When the β-AlGaO3/β-AlGa0.75In0.25O3 heterojunction (substrate: β-Ga2O3(001)) is calculated with a dielectric-dependent hybrid + SOC (remark: this method failed a lab check: barrier for holes), the hole barrier from the first layer into the second is 0.039 eV. When the CaTiO3/CaTi0.5Zr0.5O3 heterojunction (substrate: CaTi0.5Zr0.5O3(001)) is calculated with a dielectric-dependent hybrid + SOC, the hole barrier from the first layer into the second is 0.373 eV, the theoretical first layer's gap is 3.821 eV and the theoretical second layer's gap is 4.841 eV. When the SrHfO3/CaZrO3 heterojunction (substrate: LaAl0.25Sc0.75O3(001)) is calculated with a dielectric-dependent hybrid + SOC, the hole barrier from the first layer into the second is -0.020 eV, the theoretical first layer's gap is 6.311 eV and the theoretical second layer's gap is 6.180 eV. We ran a dielectric-dependent hybrid + SOC on the Sr0.5Ba0.5TiO3/Ba0.5Ca0.5Hf0.75Ge0.25O3 heterojunction (substrate: SrHf0.25Ti0.75O3(001)) and found that its hole barrier from the first layer into the second is 0.599 eV, its theoretical first layer's gap is 3.285 eV and its theoretical second layer's gap is 6.226 eV. We ran a dielectric-dependent hybrid + SOC on the β-Ga1.25Al0.75O3/β-Ga1.75In0.25O3 heterojunction (substrate: β-Ga2O3(001)) (remark: this method failed a lab check: barrier for holes) and found that its hole barrier from the first layer into the second is -0.036 eV. We ran a dielectric-dependent hybrid + SOC on the PbSnO3/AgTaO3 heterojunction (substrate: PrScO3(001)) and found that its hole barrier from the first layer into the second is -0.063 eV, its theoretical first layer's gap is 3.028 eV and its theoretical second layer's gap is 3.173 eV. We ran a dielectric-dependent hybrid + SOC on the β-Al1.25In0.5Ga0.25O3/β-Ga0.75Al1.25O3 heterojunction (substrate: β-Al0.25Ga1.75O3(001)) (remark: this method failed a lab check: barrier for holes) and found that its hole barrier from the first layer into the second is 0.163 eV. When the K0.5Na0.5Ta0.5Nb0.5O3/KSb0.5Ta0.5O3 heterojunction (substrate: KSb0.5Ta0.5O3(001)) is calculated with a dielectric-dependent hybrid + SOC, the hole barrier from the first layer into the second is 0.476 eV, the theoretical first layer's gap is 3.393 eV and the theoretical second layer's gap is 5.050 eV. When the Al0.75In0.25N/In0.25Al0.625Ga0.125N heterojunction (substrate: GaN(0001)) is calculated with HSE06 + SOC (remark: this method failed a lab check: barrier for holes), the hole barrier from the first layer into the second is -0.099 eV. When the YScO3/BiY0.25Al0.75O3 heterojunction (substrate: SrTiO3(001)) is calculated with a dielectric-dependent hybrid + SOC, the hole barrier from the first layer into the second is -0.907 eV, the theoretical first layer's gap is 6.835 eV and the theoretical second layer's gap is 3.207 eV. When CaZrO3/CaHfO3 on CaZrO3(001) is calculated with a dielectric-dependent hybrid + SOC, the hole barrier from the first layer into the second is -0.055 eV, the theoretical first layer's gap is 6.155 eV and the theoretical second layer's gap is 6.672 eV. We ran a dielectric-dependent hybrid + SOC on the β-Ga1.25Al0.75O3/β-Ga1.75In0.25O3 heterojunction (substrate: β-Al0.75In0.25GaO3(−201)) (remark: this method failed a lab check: barrier for holes) and found that its hole barrier from the first layer into the second is -0.232 eV.